## ZrCl4 on Ge(110) terminated by one H atom per surface Ge atom, intact molecule, surface coverage 0.74 nm^-2
rev-vdW-DF2//r2SCAN+rVV10 results
remark: not checked against measurements
binding energy to the surface (negative if bound): -0.36 eV

## baddeleyite (ZrO2), Nb_Zr-V_O complex, charge -2, spin 1/2, on the O site with 4 Zr at a mean 2.21 Å, about C1 symmetry, nucleus: Zr with 7 O at 2.05 to 2.28 Å, 3.47 Å from the atom with the most spin
PBEsol on HSE06 geometries results
remark: not checked against measurements
⁹¹Zr quadrupole coupling constant CQ: -17.0 MHz

## H3PO4-mediated aqueous cleavage of the Si-O bond of Si(OH)2-O in a Si(OH)2O(SiH2O)4 ring cluster for SiO2, with H3O⁺, with 3 extra water molecules treated explicitly, 1 mol L⁻¹ preassembled etchant, via an associative pathway
ωB97M-V/C-PCM//B3LYP-D4 results
remark: this method missed its lab check
overall free-energy barrier ΔG‡ (25 °C, largest climb from the reactants or any earlier minimum): 74.1 kJ mol⁻¹
lg(k/s⁻¹) per bond from Eyring theory at 25 °C and c(preassociated etchant) = 1 mol/L: -0.2

## protolytic elimination of HI from Ta(CH3O)2I3 + CH3OH to form Ta(CH3O)3I2 in the gas phase
ωB97X-D3(BJ) results
length of the reacting Ta–I bond in the first reactant: 2.66 angstrom
Ta–I Mayer bond order in the first reactant (reacting bond): 1.07
Hirshfeld charge of Ta in the first reactant: 0.53 e
bond distance d(H–O) (reactant 2, reacting bond): 0.96 angstrom
Mayer bond order of the reacting H-O bond in the second reactant: 0.98

## hydroxylated α-Al2O3(0001), with 15.3 bridging OH per nm², C atom (in C10H14IrO4; bonded to 3 H and C; C-C 1.52 Å; one of 2 alike) of the adsorbed product of the step O-H* + Ir(acac)3 → O-Ir(acac)2* + Hacac, coverage 0.73 per nm²
r2SCAN+rVV10 results
remark: the product may have lower forms
carbon–hydrogen bond length: 1.09 angstrom
height h above the top non-H atom of the adsorbate-free slab: 4.3 angstrom

## h-BN (space group P63/mmc), Be on B's site next to a vacancy of N, at the measured lattice, charge +1, spin 1/2, about Cs symmetry, nucleus: Be with 3 N at 1.56 to 1.92 Å, part of the defect, 3.0 Å from the atom with the most spin
PBEsol on HSE06 geometries results
remark: this charge is never the stable one
A_iso(⁹Be): 0.13 MHz
⁹Be anisotropic hyperfine parameter b (A∥ = a + 2b): -0.79 MHz
Voronoi atomic spin population ρ: 0.059 electrons

## lone Au adatom at a step of Ag(100) whose edge runs along a close-packed row
PBEsol results
remark: the same calculation in r2SCAN+rVV10 missed its lab check on barriers
migration barrier on the upper terrace, by hopping: 0.657 eV
ledge diffusion barrier, hopping at the foot of the step: 0.395 eV
step-descent barrier by hopping, from the upper step edge: 0.786 eV
ES barrier for descent by hopping, E_saddle(step) − E_saddle(terrace): 0.179 eV
step-descent barrier by exchange, from the upper step edge: 0.560 eV
Ehrlich–Schwöbel barrier via atomic exchange (saddle-point energy at the step minus that on the terrace): -0.047 eV

## gaseous GaFCl, name: chlorofluorogallium
G0W0@ωB97X-D3(BJ)//ωB97X-D3(BJ) results
remark: not checked against measurements
electron binding energy of occupied level 1, numbered downward from the highest with degenerate levels taken together: 9.8 eV
electron binding energy of occupied level 2, numbered downward from the highest with degenerate levels taken together: 12.3 eV
electron binding energy of occupied level 3, numbered downward from the highest with degenerate levels taken together: 13.6 eV
electron binding energy of occupied level 4, numbered downward from the highest with degenerate levels taken together: 14.3 eV
electron binding energy of occupied level 5, numbered downward from the highest with degenerate levels taken together: 14.5 eV
electron binding energy of occupied level 6, numbered downward from the highest with degenerate levels taken together: 14.7 eV

## splitting of surface-bound N2H4 into 2 surface-bound NH2 fragments on the (0001) face of ruthenium already carrying 9.8 CO per square nanometer, slab area 1.02 × 10⁻¹⁴ cm² per cell
harmonic transition-state theory on rev-vdW-DF2 results
remark: this method missed its lab check on clean surfaces' barriers; any barrier to entering the layer is left out
common logarithm of the reaction probability per surface collision from the gas phase at 300 °C, layer blocking not included: 0.0

## ZrSSe (Se-Zr-S from the bottom) on HfSe2 bilayer with the HfSe2 layer on AbC and the ZrSSe layer on CbA sites, atomic planes listed from the bottom, A/B/C for anions, layers strained to share one in-plane unit cell
rev-vdW-DF2 results
remark: not checked against measurements; sensitive to the choice of valence shells
total energy relative to the AbC AcB stacking: 69.46 meV per unit cell
interlayer separation measured between the facing planes of atoms: 3.610 angstrom

## O vacancy with added H and OH near the interface of SiO2 on the polar faces of 4H-SiC, in a-SiO2 0.9 Å from interface 1, the Si-face 4H-SiC(0001)/a-SiO2 interface
HSE06 results
remark: one site in one model
spin-only total magnetic moment of the supercell, charge state +1: 1 μB
Hirshfeld spin population of the most spin-polarized atom, C, charge state +1: 0.65 μB

## bare anatase TiO2(101), reaction N2H4 → NHNH2* + H* (dissociative adsorption), simulation box cross-sectional area: 1.16 nm2
r2SCAN+rVV10 results
remark: charges from the smooth valence density
Bader partial charge q of the Ti reaction center in the transition state: 2.25 e
Bader partial charge q of the O reaction center in the transition state: -1.21 e
Bader partial charge q of the N reaction center in the transition state: -0.83 e
Bader partial charge q of the H reaction center in the transition state: 0.60 e

## In-Ga-Zn oxide (amorphous, 3:1:1 metal atomic ratio), In atom (with a share of the trapped electrons; neighbours O at 2.12, 2.16 and 2.25 Å; nearest metal Zn at 2.80 Å; 1.58 Å from the defect) at an O vacancy with one H 2.2 Å away (charge -1; as H on metal; the missing O was bonded to 2 In and 1 Zn; the metals nearest to the vacant site are In at 1.6 Å, Zn at 1.7 Å, In at 2.4 Å, Ga at 3.3 Å and In at 3.5 Å)
r2SCAN ΔSCF results
remark: not checked against measurements; a learned potential made the glass; it may ionize in a larger cell; metals trap two of the electrons, and in HSE06 such forms are almost never as stable as charge +1; without the cell's charged background, about 0.2 eV higher per unit of positive charge
In 3d core-level binding energy shift relative to the In average in the defect-free film: -0.43 eV

## ordered Hf0.5Zr0.5O2 (space group Pc), N_O-Sc_Hf complex, polar orthorhombic phase, Hf and Zr in alternate (001) planes, charge +2, on the O site with 2 Hf at 2.04 to 2.13 Å and 1 Zr at 2.17 Å, atom: N with 2 O at 1.47 Å, 1 Sc at 2.09 Å and 1 Hf at 2.26 Å, part of the defect
r2SCAN results
N Bader charge q (ground state): -0.26 e

## MoOCl3 adsorbed on Mo(110) with an Zn precoverage of 14.3 nm⁻², slab area 1.12 × 10⁻¹⁴ cm² per cell
rev-vdW-DF2 results
shortest Mo-Zn distance (adsorbate Mo, surface Zn): 2.63 angstrom
shortest Cl-Zn distance (adsorbate Cl, surface Zn): 2.42 angstrom
longest intra-adsorbate Mo-Cl bond length: 2.48 angstrom
intramolecular Mo–O bond length of the adsorbed species: 1.67 angstrom

## gas-phase dissociative electron attachment e⁻ + YH(tBu)2 → YH(tBu) + tBu⁻
r2SCAN-D4//ωB97X-D3(BJ) results
remark: not checked against measurements
thermochemical onset at 0 K: 2.47 eV

## O vacancy in the near-interface region of SiO2 on strained Si0.75Ge0.25(110) (matched to Si), layer: amorphous SiO2, distance from interface 1: 3.5 Å, bonded atoms: 2 Si
HSE06 results
remark: one site in one model; shallow levels aren't counted
defect charge q stable over the whole Si0.75Ge0.25 bandgap: 0.00 e

## F-covered bixbyite In2O3(111) with 3.4 F atoms per nm², ligand transfer F* + AlCl(CH3)2 → Cl* + AlF(CH3)2, which hands Cl to a top In atom (originally bonded to 3 O and 3 F), periodic surface cell, 1.78 nm² in area
HSE06-D3(BJ)//r2SCAN+rVV10 results
remark: not checked against measurements; the reagent may bind far more strongly at the surface's O
pre-reaction adsorption energy, negative for a bound state: -2.49 eV

## adsorbate-free rutile-type SnO2(110), ordered monolayer of the thiol C12H10S (R-SH → RS* + H*, R = biphenyl-4-yl, H* on a surface anion), 2.33 molecules per square nanometre, with 1 in the computational cell
rev-vdW-DF2 results
remark: this kind of calculation missed its lab check; sensitive to the slab's thickness
monolayer thickness (top atom of the uncoated surface to top atom of the molecules, excluding H): 5.7 angstrom

## In-Ga-Zn oxide (amorphous, 1:4:1 metal atomic ratio), O atom (bonded to 1 In and 2 Ga; 3.57 Å from the defect) at an O vacancy (charge 0; the missing O was bonded to 1 In and 2 Ga; nearest metals Ga at 1.3 Å, In at 1.9 Å, Ga at 2.0 Å, Zn at 3.3 Å and Ga at 3.4 Å)
r2SCAN results
remark: not checked against measurements; a learned potential made the glass; with the core hole its sign may differ
initial-state chemical shift of the O 1s binding energy from its mean in the defect-free film: -0.10 eV
ΔEB(O 1s, initial state) with respect to the same site in the defect-free cell: -0.06 eV

## cubic SrTiO3 (Pm-3m) with F on 2.08% of the O sites (1.0×10²¹ cm⁻³), periodic array of neutral dopants, at the undoped r2SCAN lattice, no spin-orbit coupling
TASK on r2SCAN geometries results
remark: not checked against measurements; forms that distort the whole host were lower
electron–dopant scattering potential (rms matrix element × cell volume) for states 0.80 Å⁻¹ apart and 0.09 eV from the band edge: 3 eV Å³

## otherwise clean Si(001)-(2×1) with a Ge top layer, reaction SiHCl2* → SiCl2* + H* (decomposition of an adsorbed fragment; the group's H moves to a surface Ge atom that is two bonds from its site) at the two atoms of one dimer (Ge-SiHCl2 and Ge-H), slab model with a 2.36 nm² lateral cell
RPBE//r2SCAN+rVV10 results
remark: r2SCAN+rVV10 missed its lab check on barriers; a bare dimer is flat rather than buckled in some state; a lower path may exist; a spin crossing wasn't calculated; its electronic state is in doubt; the reference surface relaxed to a lower form
forward activation energy: 1.33 eV
activation energy of the reverse reaction: 0.32 eV

## quartz (SiO2) (space group P3221), Al_Si-Hf_Si complex, charge 0, C1 symmetry, atom: the defect's Al, with 4 O as neighbours
r2SCAN results
highest single-atom vibrational wavenumber with all other atoms frozen: 617 1/cm
single-atom vibrational frequency along the axis of intermediate stiffness with all other atoms frozen: 530 1/cm
lowest principal Einstein frequency of the atom with the rest of the lattice held fixed: 391 1/cm

## F2 adsorbed on GaN(0001) with NH2 on 3/4 of the top Ga atoms and NH3 on the remaining 1/4, intact molecule, surface coverage 0.95 nm^-2
r2SCAN+rVV10 results
remark: the slab has an unscreened polarization field; at best metastable, as a reacted form is lower in r2SCAN+rVV10
E_def,surf: 0.01 eV
adsorbate preparation energy: 0.02 eV
interaction energy between the distorted adsorbate and distorted surface: -0.17 eV
nonlocal dispersion contribution to the adsorption energy: -0.06 eV
change in zero-point vibrational energy on adsorption: 0.00 eV
ω_max of the adsorbate (harmonic): 749 1/cm